DFT results

[LAK] HfPd4Al3 [R-3m]: reflectance R at λ = 589 nm = 53.49 %, 589 nm refractive index = 2.667, Im(ñ) at 589 nm = 3.080, 193 nm refractive index = 1.786, Im(ñ) at 193 nm = 1.874
[HSE06] Sc4In3N7 [I4/mmm], pressurized to 6 GPa: reflectance R at λ = 589 nm = 24.47 %, 589 nm refractive index = 2.958, Im(ñ) at 589 nm = 0.024, 193 nm refractive index = 2.691, Im(ñ) at 193 nm = 1.864
[LDA] Mg3YTe4 [Cmmm]: reflectance R at λ = 589 nm = 26.24 %, 589 nm refractive index = 3.072, Im(ñ) at 589 nm = 0.281, 193 nm refractive index = 1.168, Im(ñ) at 193 nm = 2.358
[HSE06] RbFeO6I [P312], pressurized to 5 GPa: reflectance R at λ = 589 nm = 10.97 %, 589 nm refractive index = 1.991, Im(ñ) at 589 nm = 0.000, 193 nm refractive index = 1.962, Im(ñ) at 193 nm = 0.604
[mBEEF] ScNiNS [P4/mmm]: reflectance R at λ = 589 nm = 42.21 %, 589 nm refractive index = 1.244, Im(ñ) at 589 nm = 1.891, 193 nm refractive index = 1.802, Im(ñ) at 193 nm = 1.503
[PBEsol] CsICl6 [R-3], -4.5% biaxial strain in the (0001) plane (remark: doubtful: two programs disagree under PBEsol): reflectance R at λ = 589 nm = 26.52 %
[AM05] cubic antiperovskite Ca3GeO [Pm-3m]: reflectance R at λ = 589 nm = 38.42 %, 589 nm refractive index = 3.283, Im(ñ) at 589 nm = 1.726, 193 nm refractive index = 1.015, Im(ñ) at 193 nm = 1.689
[r2SCAN] AuSbAs [P213], pressurized to 4 GPa: reflectance R at λ = 589 nm = 58.78 %, 193 nm refractive index = 1.262, Im(ñ) at 193 nm = 2.061
[r2SCAN] Ba4PbSeI2 [P2/m]: reflectance R at λ = 589 nm = 24.13 %, 589 nm refractive index = 2.519, Im(ñ) at 589 nm = 0.948, 193 nm refractive index = 1.681, Im(ñ) at 193 nm = 1.354
[MVS] SnMoSe4 [Cm], pressurized to 8 GPa: reflectance R at λ = 589 nm = 49.47 %, 589 nm refractive index = 3.354, Im(ñ) at 589 nm = 2.755, 193 nm refractive index = 2.106, Im(ñ) at 193 nm = 2.168
[r2SCAN] CaRhN [P42/mmc] (remark: doubtful): reflectance R at λ = 589 nm = 57.23 %, 589 nm refractive index = 1.168, Im(ñ) at 589 nm = 2.495
[PBEsol] In3GaAl2PN5 [Cm]: reflectance R at λ = 589 nm = 25.19 %, 589 nm refractive index = 2.991, Im(ñ) at 589 nm = 0.250, 193 nm refractive index = 2.154, Im(ñ) at 193 nm = 1.852